First-principles data

Compound, Symmetry, Case, Method, Formation energy E_f [eV]
Si, I41/amd, "neutral O interstitial, under +1% of biaxial strain in the (001) plane, 32-atom cell, from the pure elements", PBE, -2.5